Calculated properties

With r²SCAN+SOC, we obtain for tetragonal Ba2CaAu [P4/mmm] (using the Ba2SrAu cell parameters) an electronic DOS in a window of about ±0.2 eV centered on the Fermi energy of 1.042 states/eV per atom and a mean Fermi speed of 3.116 10⁵ m/s.
Calculations on tetragonal VW2TiSi8 [P4/mmm] with DFT (r2SCAN) yield an intrinsic resistivity at 300 K of 20.0 μΩ-cm.